DFT results

[HISS] monoclinic hafnium oxide [P2₁/c], Bi-on-Hf substitution, total magnetic moment 0 μB for q = +1 and 1 μB for q = 0 (remark: one charge is never the lowest (negative U); such values missed their lab check): spectral width of the emission at T = 0 K (e⁻ capture, initial q = +1) = 0.68 eV
[HISS] alpha-quartz silica [P3₂21], Ir-on-Si substitution, net spin moment: 1 μB for charge -2, 2 μB for charge -3, metastable defect configuration for charge -2 (remark: a lower electronic state was found; the spin is unsure; an unsure charge correction; such values missed their lab check): free-to-bound emission linewidth at 0 K (hole capture in charge state -3) = 0.59 eV
[HSE06] zinc-blende SiGe [F-43m], B at an interstitial site, ordered-alloy cell, spin magnetization 0 μB with defect charge +1 and 1 μB with defect charge 0, defect charge +1 taken in a metastable atomic arrangement (remark: one charge is never the lowest (negative U); such values missed their lab check): free-to-bound emission linewidth at 0 K (hole capture in charge state 0) = 0.14 eV
[DD-r2SCAN] IGZO [P2/m], N-on-O substitution, ordered cations, at the O site with nearest neighbours 3 In + 1 Zn (d_avg = 2.12 Å), spin moment 0 μB in the +5 charge state and 1 μB in the +4 charge state (remark: it has rearranged away from the named sites; an unsure charge correction; such values missed their lab check): spectral width of the emission at T = 0 K (e⁻ capture, initial q = +5) = 0.58 eV
[HSE06] monoclinic ZrO2 [P21/c], Re on Zr's site, net spin 3 μB at charge 0 and 2 μB at charge -1 (remark: the host also self-traps holes; such values missed their lab check): free-to-bound emission linewidth at 0 K (hole capture in charge state -1) = 0.54 eV
[HSE06] silicon-I, vacancy, total magnetic moment 0 μB for q = 0 and 1 μB for q = -1 (remark: the spin is unsure; such values missed their lab check): free-to-bound emission linewidth at 0 K (hole capture in charge state -1) = 0.11 eV
[HISS] bixbyite indium oxide, Cu-on-In substitution, In site with O coordination number 6 and average bond distance 2.19 Å, supercell moment 2 μB for charge 0, 1 μB for charge -1, metastable atomic arrangement for charge 0 (remark: such values missed their lab check): spectral width of the emission at T = 0 K (e⁻ capture, initial q = 0) = 0.53 eV
[DD-r2SCAN] beta-silicon nitride, Si on the N site, N site in a shell of 3 Si, mean radius 1.73 Å, charge states +1 and 0 with net moments of 0 μB and 1 μB respectively (remark: one charge is never the lowest (negative U); such values missed their lab check): spectral width of the emission at T = 0 K (e⁻ capture, initial q = +1) = 0.51 eV, free-to-bound emission linewidth at 0 K (hole capture in charge state 0) = 0.44 eV
[r²SCAN] 4H-silicon carbide [P6₃mc], Si monovacancy next to a B-on-Si substitution, hexagonal–hexagonal Si site pair, spin magnetic moment 3 μB at charge -2 and 2 μB at charge -3, in a higher-lying local minimum at charge -3 (remark: the spin is unsure; the pair isn't bound at some charges; such values missed their lab check): free-to-bound emission linewidth at 0 K (hole capture in charge state -3) = 0.37 eV
[HISS] carbon [Fd-3m], H at an interstitial site, total magnetic moment 1 μB for q = 0 and 0 μB for q = -1 (remark: such values missed their lab check): spectral width of the emission at T = 0 K (e⁻ capture, initial q = 0) = 0.31 eV, free-to-bound emission linewidth at 0 K (hole capture in charge state -1) = 0.28 eV
[r²SCAN] alpha-alumina [R-3c], P-on-O substitution, total magnetic moment 0 μB for q = +5 and 1 μB for q = +4 (remark: it has rearranged away from the named sites; an unsure charge correction; such values missed their lab check): spectral width of the emission at T = 0 K (e⁻ capture, initial q = +5) = 0.68 eV
[DD-r2SCAN] cubic indium phosphide [F-43m], P monovacancy, total magnetic moment 0 μB for q = +3 and 1 μB for q = +2 (remark: one charge is never the lowest (negative U); such values missed their lab check): spectral width of the emission at T = 0 K (e⁻ capture, initial q = +3) = 0.15 eV
[r²SCAN] wurtzite GaN [P63mc], interstitial Mo, net spin 0 μB at charge +4 and 1 μB at charge +3, in a metastable form at charge +3 (remark: a lower electronic state was found; such values missed their lab check): spectral width of the emission at T = 0 K (e⁻ capture, initial q = +4) = 0.40 eV
[HISS] hexagonal lanthanum oxide, O monovacancy, O site with La coordination number 6 and average bond distance 2.73 Å, supercell moment 0 μB for charge +2, 1 μB for charge +1, metastable atomic arrangement for charge +2 (remark: the host also self-traps holes; such values missed their lab check): free-to-bound emission linewidth at 0 K (hole capture in charge state +1) = 0.40 eV
[HSE06] β-gallium oxide, As-on-O substitution, O site in a shell of 3 Ga, mean radius 1.91 Å, charge states 0 and -1 with net moments of 1 μB and 0 μB respectively (remark: one charge is never the lowest (negative U); the host also self-traps holes; such values missed their lab check): free-to-bound emission linewidth at 0 K (hole capture in charge state -1) = 0.46 eV
[r²SCAN] germanium-I, Fe substitutional, net spin moment: 2 μB for charge 0, 3 μB for charge -1, metastable defect configuration for charge -1 (remark: the spin is unsure; may be a broken-symmetry spin state; a lower electronic state was found; depends on the cell's size; such values missed their lab check): free-to-bound emission linewidth at 0 K (hole capture in charge state -1) = 0.05 eV
[HISS] HZO [Pc], Pt-on-Hf substitution, total magnetic moment 1 μB for q = -5 and 0 μB for q = -6 (remark: it has rearranged away from the named sites; one charge is never the lowest (negative U); an unsure charge correction; the host also self-traps holes; such values missed their lab check): free-to-bound emission linewidth at 0 K (hole capture in charge state -6) = 0.47 eV
[HISS] wurtzite AlN [P63mc], interstitial H, net spin 1 μB at charge 0 and 0 μB at charge -1 (remark: one charge is never the lowest (negative U); such values missed their lab check): spectral width of the emission at T = 0 K (e⁻ capture, initial q = 0) = 0.81 eV, free-to-bound emission linewidth at 0 K (hole capture in charge state -1) = 0.68 eV